Simulation summary

Mg$_3$Pt$_3$Al (Cmmm, no. 65)
functional: r2SCAN meta-GGA
plasma frequency: 5.49 eV
v$_F$,rms: 7.96 ×10⁵ m/s
product of resistivity and mean free path: 14.2 ×10⁻¹⁶ Ω m²
smallest intraband plasma frequency: 4.23 eV
highest plasma frequency ω$_p$ in any direction: 6.53 eV
best-axis ρλ: 10.6 ×10⁻¹⁶ Ω m²

Fe$_5$As (Cmmm, no. 65)
functional: r2SCAN meta-GGA
450 nm reflectance: 50 %
550 nm reflectance: 54 %
633 nm reflectance: 59 %
650 nm reflectance: 59 %

FrKSnO3 (C2/c)
functional: r2SCAN shifted to the HSE06 gap
real part of the refractive index for E ∥ a at 589 nm: 1.80
n (E ∥ b, λ = 589 nm): 1.83
refractive index n for 589 nm light polarised normal to (001): 1.86

RhCu$_6$Zn (P$\bar{6}$m2, no. 187)
functional: r2SCAN meta-GGA
L* (CIELAB colour): 85
CIELAB a*: 0.00
colour coordinate b*: 5
metric chroma C*$_{ab}$: 5

Na2PaHfSe4 (P2/m)
functional: HSE06 hybrid DFT
computed energy band gap: 0.0 eV

CaYCo (C2/m, no. 12)
functional: r2SCAN meta-GGA
Fermi-level DOS projected onto Ca 3d orbitals (per eV per Ca atom): 0.33
Fermi-level DOS projected onto Y 4d orbitals (per eV per Y atom): 0.74
Fermi-level DOS projected onto Co 3d orbitals (per eV per Co atom): 0.35

Li$_2$U$_4$W$_4$O$_{25}$ (C2/c, no. 15)
functional: r2SCAN meta-GGA
energy above the hull (EAH): 0.0 meV/atom
cohesive energy (E$_{coh}$): 6.43 eV atom⁻¹
crystal density: 7.12 g/cm^3
DFT+SOC formation energy: -2.783 eV atom⁻¹

Hf$_2$InN (R3m, no. 160)
functional: r2SCAN meta-GGA
Bader partial charge averaged over Hf sites: 1.42 e
Bader partial charge averaged over In sites: -0.85 e
Bader partial charge averaged over N sites: -1.99 e

BaSrPbBr6 (P-31c)
functional: r2SCAN+rVV10
minimum Pb–Br interatomic distance: 3.02 Å
minimum Sr–Br interatomic distance: 3.03 Å
minimum Ba–Br interatomic distance: 3.21 Å

SmOI (P4/nmm, no. 129)
functional: r2SCAN+rVV10 shifted to the HSE06 gap
remark: 4f levels left out
optical absorption edge at 1 μm⁻¹ (direct transitions only): 5.23 eV
computed absorption edge offset above E$_g$: 0.62 eV
optical absorption edge at 10 μm⁻¹ (direct transitions only): 5.30 eV
direct absorption coefficient at 589 nm: 0.00 per μm
ideal PCE at 0.5 μm absorber thickness (direct transitions only): 0.0 %

CsRb$_2$AcF$_6$ (C2/m, no. 12)
functional: r2SCAN + SOC
spin-orbit split-off energy: 0.58 eV
spin splitting ΔE$_{VB}$: 0.00 meV
coefficient α of the SOC-induced valence-band spin splitting: 0.00 eV Å
spin-orbit-induced spin splitting in the conduction band: 0.00 meV
spin-splitting parameter α of the conduction band: 0.00 eV Å

FeRhSe2 (P-4m2)
functional: r2SCAN+rVV10
bulk resistivity times mean free path along the axis where the product is largest: 230 ×10⁻¹⁶ Ω m²

Sr$_2$BiTaO$_6$ (C2/m, no. 12)
functional: r2SCAN meta-GGA
m$_h$* (6° from c*): 0.48 m0
effective hole mass at right angles to that direction: 0.59 m0

AuBi2As (R3m)
functional: r2SCAN+rVV10
Au 5d electron count per atom (filled states): 9.7
occupied Au 5d band centre relative to E$_F$: -4.53 eV
Bi 6s electron count per atom (filled states): 1.9
occupied Bi 6s band centre relative to E$_F$: -10.88 eV
Bi 6p electron count per atom (filled states): 3.0
occupied Bi 6p band centre relative to E$_F$: -3.32 eV

Zr6IrSe2 (P-62m)
functional: r2SCAN meta-GGA
ε$_1$ at 633 nm: -2.6
imaginary part of the dielectric function at 633 nm: 27

EuPaIr$_2$ (Pmmn, no. 59)
functional: r2SCAN meta-GGA
average QTAIM atomic volume of Eu: 20.5 Å^3
average QTAIM atomic volume of Pa: 20.6 Å^3
average QTAIM atomic volume of Ir: 26.7 Å^3

Sr$_6$Ag$_2$Al (Fmmm, no. 69)
functional: r2SCAN meta-GGA
ε$_1$ at 633 nm: -9.6
imaginary part of the dielectric function at 633 nm: 7.7

Ca3Hf2TaN6 (C2/m)
functional: r2SCAN meta-GGA
Bader partial charge averaged over Ca sites: 1.40 e
Bader partial charge averaged over Hf sites: 2.32 e
Bader partial charge averaged over Ta sites: 2.42 e
Bader partial charge averaged over N sites: -1.88 e

FeRuRhSn (F$\bar{4}$3m, no. 216), 119Sn nuclear gamma resonance (NGR) spectrum
functional: r2SCAN meta-GGA
Sn IS vs. CaSnO$_3$ or SnO$_2$: 1.22 mm/s
tin quadrupole splitting Δ: 0.00 mm/s

NiAs-type VP
functional: r2SCAN + SOC
m$_{orb}$(V) for M ∥ [120]: -0.010 μ_B
m$_{orb}$(V) for M ∥ c: -0.017 μ_B

C26H38Cl2N2O4Ru2 (P-1)
functional: r2SCAN+rVV10
n-type DOS effective mass: 6.6 m0
effective conduction band density of states (300 K): 4.2e+20 cm^-3
energy separation to the next conduction band: 0.04 eV
hole mass: 49 m0
hole density-of-states effective mass: 14 m0
effective DOS N$_v$ (T = 300 K): 1.3e+21 cm^-3

Ti3Rh2Au (P4/mmm)
functional: r2SCAN meta-GGA
cell volume per atom: 16 Å³/atom

TiSn$_6$F$_{16}$ (C2/c, no. 15)
functional: r2SCAN+rVV10
B/G: 1.82
longitudinal elastic wave velocity (v$_l$): 2.95 km/s
S-wave velocity V$_S$: 1.66 km/s
average sound velocity: 1.85 km/s
Debye temperature θ$_D$: 219 K
amorphous limit of the lattice thermal conductivity: 0.55 W/mK

Bi$_2$Ru$_2$O$_7$ (Fd$\bar{3}$m, no. 227)
functional: r2SCAN meta-GGA
O 2p electron count per atom (filled states): 4.9
occupied O 2p band centre relative to E$_F$: -4.61 eV